[HSE06] AlN, Ge_Al–Hf_Al center, charge -1, spin 1/2, about Cs symmetry, nucleus: Hf with 4 N at 2.00 to 2.23 Å and 1 Ge at 2.59 Å, part of the defect and with the most spin (remark: hardly checked against measurements for such a metal; the orbital term is left out, and may be large; the isotropic part lacks core polarization): principal ¹⁷⁷Hf hyperfine value (smallest in size) = -10.7 MHz, principal ¹⁷⁷Hf hyperfine value (middle in size) = -15.8 MHz, principal ¹⁷⁷Hf hyperfine value (largest in size) = -38.8 MHz
[HSE06] cubic Sc2O3 (space group Ia-3), interstitial Mn diffusion, path: the lowest for long-range travel, charge +3 (remark: a rival form or path lies close; the supercell may bias an open shell's anisotropy; not checked against measurements): slope of the migration barrier with tensile biaxial strain in the (001) plane (minimum over orientations) = -238 meV/%, slope of the migration barrier with tensile biaxial strain in the (001) plane (maximum over orientations) = 30 meV/%, slope of the migration barrier with tensile strain under uniaxial stress along [110] (minimum over orientations) = -168 meV/%, slope of the migration barrier with tensile strain under uniaxial stress along [110] (maximum over orientations) = 52 meV/%
[rev-vdW-DF2] Ta(CH3O)4(NH2)* → Ta(CH3O)4(NH)* + H* on the N-terminated ε-TaN(10-11) surface (remark: this method missed its lab check; a bond is so stretched that an adsorbate may be little more than its pieces): activation barrier from the adsorbed reactant = 1.18 eV
[G0W0@ωB97X-D3(BJ)//ωB97X-D3(BJ)] gaseous Ti(NMe2)(OH)3, name: (dimethylamido)trihydroxotitanium (remark: not checked against measurements): binding energy of occupied level 7 (counted from the highest, with levels of like energy grouped) = 12.3 eV, binding energy of occupied level 8 (counted from the highest, with levels of like energy grouped) = 13.2 eV, binding energy of occupied level 9 (counted from the highest, with levels of like energy grouped) = 13.9 eV, binding energy of occupied level 10 (counted from the highest, with levels of like energy grouped) = 15.2 eV, binding energy of occupied level 11 (counted from the highest, with levels of like energy grouped) = 15.5 eV, binding energy of occupied level 12 (counted from the highest, with levels of like energy grouped) = 15.7 eV
[r2SCAN with semicore states] amorphous In-Ga oxide (In:Ga = 3:1), In atom (bonded to 6 O at 2.09 to 2.36 Å), defect-free, quenched sample 6 (remark: such values missed their lab check, which had only other elements; a learned potential made the glass): quadrupole coupling C_Q of ¹¹⁵In = 177 MHz
[r2SCAN+rVV10] WF6/TaC(100), clean surface, intact molecule, surface coverage 0.78 nm^-2: deformation energy of the surface = 0.94 eV, deformation energy of the adsorbate = 5.38 eV, interaction energy of the deformed adsorbate and surface = -9.98 eV, nonlocal dispersion term of the adsorption energy = -0.56 eV
[r²SCAN] amorphous In-Ga-Zn oxide (In:Ga:Zn = 1:4:1), Zn atom (bonded to 4 O; 2.57 Å from the defect) at interstitial H (charge -1; as a hydroxyl; nearest metals Ga at 2.4 Å, In at 2.4 Å, Ga at 2.5 Å, Zn at 2.6 Å and Ga at 2.7 Å) (remark: not checked against measurements; a learned potential made the glass; metals trap two of the electrons, and in HSE06 such forms are almost never as stable as charge +1; without the cell's charged background, about 0.2 eV higher per unit of positive charge; with the core hole its sign may differ): initial-state Zn 1s binding-energy shift (relative to its element's mean in the defect-free film) = -0.31 eV, initial-state Zn 1s binding-energy shift (relative to the same atom without the defect) = -0.67 eV
[HSE06 ΔSCF on r2SCAN geometries] amorphous In-Ga-Zn oxide (In:Ga:Zn = 3:1:1), Ga atom (neighbours O at 1.87, 1.87, 1.93, 1.93 and 2.09 Å; nearest metal Zn at 2.92 Å), defect-free, quenched sample 7 (remark: not checked against measurements; a learned potential made the glass): core-level Ga 2p binding-energy shift (relative to its element's mean in the defect-free film) = -0.30 eV
[RPBE//rev-vdW-DF2] the reaction Cu(hfac)(cod)* + H* → Cu(cod)* + Hhfac* on Al-terminated θ-CuAl2(001) precovered with 13.7 H per nm², 1.83 nm² cell, Hhfac: hexafluoroacetylacetone (enol), cod: 1,5-cyclooctadiene, hfac: hexafluoroacetylacetonate (remark: the surface itself rearranges; the layer rearranges into a higher form than its reference, and a lower one may exist; may include a further rebuilding of the surface; the clean surface was searched harder than the layer; only an estimate, as no saddle converged; it binds differently on the clean surface; the clean surface's cell may differ in width; the clean surface's value is doubtful): energy of the transition state less that on the clean surface, both relative to the gas = 1.23 eV
[ωB97M-V/SMD//B3LYP-D4] reaction of TiF3(OSi(OH)3) with H2O2 in water to yield TiF3(OOH) and Si(OH)4, undissociated solutes at 1 mol L⁻¹ in pure water, no explicit solvent molecules (remark: checked against only a few measurements): Gibbs energy of reaction at 25 °C = 0.0 kJ/mol, electronic energy of reaction = 3.7 kJ/mol
[transition-state theory on RPBE with PBEsol's prefactor] single Ru adatom at an A step (with a square microfacet), with W in every third site of its edge, of Ru(0001) (remark: the same calculation in r2SCAN+rVV10 missed its lab check on barriers; the added element's arrangement is assumed; the prefactor is assumed, and may be tenfold off): rate per path of descending the step by exchange (25 °C) = 16 s⁻¹, rate per path of descending the step by exchange (100 °C) = 3000 s⁻¹, rate per path of descending the step by exchange (250 °C) = 1.2e+06 s⁻¹, rate per path of descending the step by exchange (400 °C) = 3.3e+07 s⁻¹
[harmonic transition-state theory on rev-vdW-DF2] Ru(C6H6)* dissociation to Ru* + C6H6* on the Al-terminated (100) surface of RuAl with a precoverage of 9.3 Al per nm², surface cell area 1.07 nm² (remark: this method missed its lab check on clean surfaces' barriers; only an estimate, as no saddle converged): log10 of the forward rate constant in s⁻¹ (200 °C) = 1.0, log10 of the forward rate constant in s⁻¹ (300 °C) = 3.2, log10 of the forward rate constant in s⁻¹ (400 °C) = 4.8, log10 of the backward rate constant in s⁻¹ (300 °C, per site at unit coverages) = 8.9
[HSE06] monoclinic HfO2 (space group P21/c), Ba on Hf's site next to a vacancy of O, on the O site with 3 Hf neighbours at a mean 2.08 Å, net spin 0 μB at charge -2 and 1 μB at charge -3 (remark: the host also self-traps holes; such energies were too low in their lab check): vertical emission energy if radiative (hole capture at charge -3) = 4.80 eV
[PBE0-D3(BJ)//ωB97X-D3(BJ) (ωB97X-V for some structures)] metathesis reaction WH2(O)F2 + SiH4 → WH3(O)F + SiH3F in the gas phase (remark: not checked against measurements): activation enthalpy at 298 K (from separated reactants, singlet path) = 32.6 kJ/mol
[HISS] interstitial O near the interface of Al2O3 on cation-terminated In0.5Ga0.5As(001), 0.7 Å into the In0.5Ga0.5As from interface 2, the lower cation-terminated (001) face of In0.5Ga0.5As against Al2O3, bonded to 1 As + 1 In at charge +2, bonded to 1 Al + 1 Ga + 1 In at charge -2 (remark: one site in one model; one charge is only metastable; includes a wider rearrangement of the stack; the defect moves or rebonds away from this site; not converged with the cell's size; its depth differs with its charge; the same calculation in HSE06 missed its lab check): transition level above valence band of In0.5Ga0.5As (0/-1) = 1.23 eV
[ωB97M-V//ωB97X-D3(BJ)] gaseous Co(PF3)2, name: bis(trifluorophosphine)cobalt (remark: a ground state's spin is unsure; spin-contaminated): Co 4s share of the extra electron's orbital in the relaxed anion = 8 %